| crystal | system | theory | remark | result |
|---|---|---|---|---|
| the reaction Ru(PhEt)(chd)* → Ru(cyclo[CH2CHCHCHCHCH])(PhEt)* + H* on Ru(0001) precovered with 5.0 H per nm² | 1.59 nm² cell, PhEt: ethylbenzene, chd: 1,3-cyclohexadiene | harmonic transition-state theory on RPBE//rev-vdW-DF2 | the search may have missed a lower arrangement of the layer; any barrier to entering the layer is left out; may be too fast, as any rise to the separated fragments isn't counted | common logarithm of the reaction probability per surface collision from the gas phase at 300 °C, layer blocking not included -15.0 |
| the reaction HCOOH* → CHOH* + O* on Mo(110) precovered with 10.7 O per nm² | 1.12 nm² cell | harmonic transition-state theory on rev-vdW-DF2 | this method missed its lab check on clean surfaces' barriers; the layer has a lower arrangement that the search missed; the barrier may be far too high, as the path may not begin at the reactant's lowest pose; counts from the reactant's rearranged layer; the top may be too high, as its layer is in a higher form than the reactant's; any barrier to entering the layer is left out | common logarithm of the reaction probability per surface collision from the gas phase at 300 °C, layer blocking not included -5.3 |
| reaction Ir(MeCp)(chd)* → Ir(cyclo[C(CH2)CHCHCHCH])(chd)* + H* on Ir(111) precovered with 7.4 O per nm² | 1.61 nm² cell, chd: 1,3-cyclohexadiene | harmonic transition-state theory on rev-vdW-DF2 | this method missed its lab check on clean surfaces' barriers; the barrier may be too high, as the path starts above the reactants' lowest state; any barrier to entering the layer is left out; may be too fast, as any rise to the separated fragments isn't counted | common logarithm of the reaction probability per surface collision from the gas phase at 300 °C, layer blocking not included -5.2 |
| reaction Rh(C2H4)2(acac)* → Rh(CH3C(O)CHC(CH2)O)(C2H4)2* + H* on Rh(111) precovered with 23.5 B per nm² | 1.57 nm² cell, acac: acetylacetonate | harmonic transition-state theory on optB88-vdW//rev-vdW-DF2 | the same calculation in rev-vdW-DF2 missed its lab check on clean surfaces' barriers; the layer has a lower arrangement that the search missed; the search may have missed a lower arrangement of the layer | reactive sticking coefficient at 300 °C (log10) -0.2 |
| the reaction AlH3(N(CH3)3)* → AlH2(N(CH3)3)* + H* on Al-terminated θ-CuAl2(001) precovered with 2.2 acac per nm² | 1.83 nm² cell, acac: acetylacetonate | harmonic transition-state theory on RPBE//rev-vdW-DF2 | the layer has a lower arrangement that the search missed; the barrier may be too high, as the path starts above the reactants' lowest state; the layer rearranges into a higher form than its reference, and a lower one may exist; may be too fast, as any rise to the separated fragments isn't counted | common logarithm of the reaction probability per surface collision from the gas phase at 300 °C, layer blocking not included -15.2 |